Simulation summary

Compound, Space group, Functional, Result
Y2PdGa10, I4/mmm, r²SCAN, average QTAIM atomic volume of Y 17.6 Å3; average QTAIM atomic volume of Pd 19.4 Å3; average QTAIM atomic volume of Ga 19.0 Å3
Ti4AlSnC2, P-6m2, r²SCAN, average QTAIM atomic volume of Ti 10.0 Å3; average QTAIM atomic volume of Al 23.0 Å3; average QTAIM atomic volume of Sn 25.3 Å3; average QTAIM atomic volume of C 13.4 Å3
Rh2PdB2, Cc, r²SCAN, average QTAIM atomic volume of Rh 14.7 Å3; average QTAIM atomic volume of Pd 14.6 Å3; average QTAIM atomic volume of B 6.4 Å3
AuZnGa4, P222, r²SCAN, average QTAIM atomic volume of Au 22.8 Å3; average QTAIM atomic volume of Zn 14.3 Å3; average QTAIM atomic volume of Ga 16.9 Å3
Na2HBO2, Cmcm, r²SCAN, average QTAIM atomic volume of Na 8.9 Å3; average QTAIM atomic volume of H 8.8 Å3; average QTAIM atomic volume of B 2.0 Å3; average QTAIM atomic volume of O 19.7 Å3
ordered Hf0.5Ti0.5In, P4/mmm, r²SCAN, average QTAIM atomic volume of Hf 18.3 Å3; average QTAIM atomic volume of Ti 14.2 Å3; average QTAIM atomic volume of In 24.4 Å3
Ba6PdAg2Au, P21/c, r²SCAN, average QTAIM atomic volume of Ba 37.6 Å3; average QTAIM atomic volume of Pd 43.0 Å3; average QTAIM atomic volume of Ag 53.9 Å3; average QTAIM atomic volume of Au 46.8 Å3
YIr3Al2, P6/mmm, r²SCAN, average QTAIM atomic volume of Y 15.2 Å3; average QTAIM atomic volume of Ir 25.1 Å3; average QTAIM atomic volume of Al 5.3 Å3